Computed values

compound, space group, system, functional, remark, result
wurtzite AlN, P63mc, "O incorporated on the N sublattice next to Si incorporated on the Al sublattice, spin-1/2 center with charge +1, near-Cs symmetry", r²SCAN on HSE06 geometries, this charge is never the stable one, spin population summed over all Al atoms 0.08 electrons; spin population summed over all N atoms 0.25 electrons; spin population summed over all O atoms 0.16 electrons; spin population summed over all Si atoms 0.51 electrons
alpha-Al2O3, -, "Cl incorporated on the O sublattice next to Zn incorporated on the Al sublattice, spin-1/2 center with charge +1 and roughly C1 symmetry", DD-PBE0 on HSE06 geometries, -, spin population summed over all Al atoms -0.02 electrons; spin population summed over all Cl atoms 0.01 electrons; spin population summed over all O atoms 1.01 electrons; spin population summed over all Zn atoms 0.00 electrons